Formula	Symmetry	System	lab value	Theory	Result
Ti2MoGe2	C2/m, #12	-	-	DFT (r2SCAN)	density 6.885 g/cm³; mean distance to the nearest neighbour 2.573 Å; lattice constant a 12.62 Å; lattice constant b 4.376 Å; lattice constant c 2.958 Å; β of the conventional cell 95.87 °
InGa3AlP5	R3m, #160	-	-	hybrid DFT (HSE06)	density 3.916 g/cm³; mean distance to the nearest neighbour 2.380 Å; lattice constant a 3.925 Å; lattice constant c 48.23 Å; mean distance from the P site to its 4 nearest neighbours 2.407 Å
Mo6Ge2P	P-62m, #189	-	-	DFT (r2SCAN)	density 9.371 g/cm³; mean distance to the nearest neighbour 2.530 Å; lattice constant a 6.929 Å; lattice constant c 3.204 Å; mean distance from the Mo site to its first shell of neighbours 2.797 Å
VMnZn	I4mm, #107	-	-	DFT (r2SCAN)	density 7.627 g/cm³; mean distance to the nearest neighbour 2.443 Å; lattice constant a 2.966 Å; lattice constant c 8.476 Å; mean distance from the Zn site to its 14 nearest neighbours 2.726 Å
cubic Na3Sb	Fm-3m, #225	under uniaxial strain of +1% in the [001] direction	unstrained Na3Sb (hexagonal, P63/mmc): density 2.67 g/cm³ (calculated density)	hybrid DFT (HSE06)	density 3.055 g/cm³; mean distance to the nearest neighbour 3.229 Å; shortest distance from Sb to its first shell of neighbours 3.229 Å; longest distance from Sb to its first shell of neighbours 3.229 Å; mean transverse strain -0.420 %
ordered Ta0.5Nb0.5Mo	F-43m, #216	-	-	DFT (r2SCAN)	density 11.62 g/cm³; mean distance to the nearest neighbour 2.785 Å; lattice constant a 6.432 Å; shortest distance from Mo to another atom 2.785 Å
Sc2AsS	P63/mmc, #194	-	-	DFT (r2SCAN)	density 4.212 g/cm³; mean distance to the nearest neighbour 2.672 Å; lattice constant a 3.758 Å; lattice constant c 12.70 Å; mean distance from the S site to its 6 nearest neighbours 2.720 Å
TaRuIrCu	Pmmm, #47	-	-	DFT (r2SCAN)	density 15.78 g/cm³; mean distance to the nearest neighbour 2.665 Å; lattice constant a 3.597 Å; lattice constant b 3.933 Å; lattice constant c 4.002 Å; mean distance from the Cu site to its 12 nearest neighbours 2.720 Å
Hf2TaIrO8	Cmm2	-	-	DFT (r2SCAN)	density 9.945 g/cm³; mean distance to the nearest neighbour 2.015 Å; lattice constant a 6.746 Å; lattice constant b 6.764 Å; lattice constant c 6.281 Å; mean distance from the Ta site to its 6 nearest neighbours 1.993 Å
ScZnAg2	P4mm	-	-	DFT (r2SCAN)	density 7.627 g/cm³; mean distance to the nearest neighbour 2.804 Å; lattice constant a 3.341 Å; lattice constant c 6.359 Å; mean distance from the Zn site to its 14 nearest neighbours 3.016 Å
Au2NiIn	I-4m2, #119	-	-	DFT (r2SCAN)	density 14.35 g/cm³; mean distance to the nearest neighbour 2.842 Å; lattice constant a 4.019 Å; lattice constant c 8.131 Å; mean distance from the Ni site to its 12 nearest neighbours 2.853 Å
Sr2N2H	C2/c, #15	-	-	DFT (r2SCAN)	density 3.769 g/cm³; mean distance to the nearest neighbour 2.001 Å; lattice constant a 13.43 Å; lattice constant b 4.248 Å; lattice constant c 6.589 Å; β of the conventional cell 106.7 °
Pd3LiAg2O6	P2/m, #10	-	-	DFT (r2SCAN)	density 6.995 g/cm³; mean distance to the nearest neighbour 2.016 Å; lattice constant a 4.327 Å; lattice constant b 5.413 Å; lattice constant c 6.755 Å; β of the conventional cell 106.8 °
Y2AlN3	P-3m1	-	-	DFT (PBEsol)	density 5.556 g/cm³; mean distance to the nearest neighbour 2.281 Å; lattice constant a 3.283 Å; lattice constant c 7.902 Å; mean distance from the Y site to its 6 nearest neighbours 2.370 Å
Ti4Pt4In2BiSb	I-4, #82	-	-	hybrid DFT (HSE06)	density 10.65 g/cm³; mean distance to the nearest neighbour 2.653 Å; lattice constant a 6.197 Å; lattice constant c 12.44 Å; mean distance from Sb to its 4 nearest neighbours 2.645 Å; mean distance from Bi to its 4 nearest neighbours 2.715 Å
TiW6Ga	Amm2	-	-	DFT (r2SCAN)	density 16.05 g/cm³; mean distance to the nearest neighbour 2.716 Å; lattice constant a 3.190 Å; lattice constant b 8.924 Å; lattice constant c 8.875 Å; mean distance from the W site to its 14 nearest neighbours 2.916 Å
NaLi2LaBi2	P-3m1, #164	-	-	DFT (r2SCAN)	density 6.345 g/cm³; mean distance to the nearest neighbour 2.988 Å; lattice constant a 4.813 Å; lattice constant c 7.745 Å; mean distance from the Bi site to its 10 nearest neighbours 3.209 Å
WCu5	R32, #155	-	-	DFT (r2SCAN)	density 11.23 g/cm³; mean distance to the nearest neighbour 2.557 Å; lattice constant a 4.470 Å; lattice constant c 12.86 Å; mean distance from the Cu site to its 12 nearest neighbours 2.595 Å
AgZn4Al2	C2/m, #12	-	-	DFT (PBEsol)	density 6.406 g/cm³; mean distance to the nearest neighbour 2.601 Å; lattice constant a 8.226 Å; lattice constant b 6.594 Å; lattice constant c 5.044 Å; β of the conventional cell 126.7 °
Li2IrGa	F-43m, #216	-	-	DFT (r2SCAN)	density 8.739 g/cm³; mean distance to the nearest neighbour 2.572 Å; lattice constant a 5.941 Å; mean distance from the Ir site to its 8 nearest neighbours 2.572 Å
Cu2MnSnTeSe3	Cm, #8	-	-	DFT (r2SCAN)	density 5.518 g/cm³; mean distance to the nearest neighbour 2.476 Å; lattice constant a 8.306 Å; lattice constant b 8.289 Å; lattice constant c 7.121 Å; β of the conventional cell 125.2 °
BaAg2Br8	I422	-	-	DFT (PBEsol)	density 4.805 g/cm³; mean distance to the nearest neighbour 2.575 Å; lattice constant a 7.606 Å; mean distance from the Br site to its first shell of neighbours 2.510 Å
Y2MoNbSi2	P-4m2, #115	-	-	DFT (r2SCAN)	density 5.817 g/cm³; mean distance to the nearest neighbour 2.762 Å; lattice constant a 3.941 Å; lattice constant c 7.773 Å; mean distance from the Mo site to its 8 nearest neighbours 2.728 Å
TiPt3S3Se5	Pm, #6	-	-	r²SCAN+D3(BJ)	density 7.449 g/cm³; mean distance to the nearest neighbour 2.430 Å; lattice constant a 6.180 Å; lattice constant b 3.608 Å; lattice constant c 11.24 Å; β of the conventional cell 90.88 °
dolomite CaMgC2O6	-	-	density 2.872 g/cm³ (dolomite, given as specific gravity), a = 4.81, c = 16.01 Å (dolomite)	hybrid DFT (HSE06)	density 2.850 g/cm³; mean distance to the nearest neighbour 1.471 Å; lattice constant a 4.809 Å; lattice constant c 16.09 Å; mean distance from the Ca site to its 6 nearest neighbours 2.389 Å
MgAl2O4 spinel	-	-1% isotropic strain within the (110) plane	unstrained MgAl2O4 (spinel, Fd-3m): density 3.6 g/cm³ (296 K)	DFT (r2SCAN)	density 3.635 g/cm³; mean distance to the nearest neighbour 1.907 Å; shortest distance from O to its first shell of neighbours 1.902 Å; longest distance from O to its first shell of neighbours 1.933 Å; strain normal to the (110) plane 0.637 %
WSTe	C2/m	-	-	r²SCAN+rVV10	density 8.689 g/cm³; mean distance to the nearest neighbour 2.526 Å; lattice constant a 13.91 Å; lattice constant b 3.311 Å; lattice constant c 5.712 Å; β of the conventional cell 93.30 °
Zr4NiPd	I422	-	-	DFT (r2SCAN)	density 7.621 g/cm³; mean distance to the nearest neighbour 2.758 Å; lattice constant a 6.599 Å; lattice constant c 5.303 Å; mean distance from the Pd site to its 10 nearest neighbours 2.779 Å
FrCs2I3Br6	C2/m	-	-	DFT (r2SCAN)	density 4.528 g/cm³; mean distance to the nearest neighbour 2.989 Å; lattice constant a 17.81 Å; lattice constant b 6.617 Å; lattice constant c 8.791 Å; β of the conventional cell 107.3 °
Mo	R-3m, #166	-	Mo (Im-3m): density 10.28 g/cm³	DFT (r2SCAN)	density 9.996 g/cm³; mean distance to the nearest neighbour 2.747 Å; lattice constant a 2.747 Å; lattice constant c 21.96 Å; mean distance from the Mo site to its 12 nearest neighbours 2.828 Å
CO	Pnma, #62	-	CO (solid): density 929 kg/m³ (65 K)	HSE06+D3	density 1.065 g/cm³; mean distance to the nearest neighbour 1.132 Å
Cd4MgS5	I-4m2	-	-	hybrid DFT (HSE06)	density 4.230 g/cm³; mean distance to the nearest neighbour 2.521 Å; lattice constant a 4.134 Å; lattice constant c 29.14 Å; mean distance from the Mg site to its 4 nearest neighbours 2.462 Å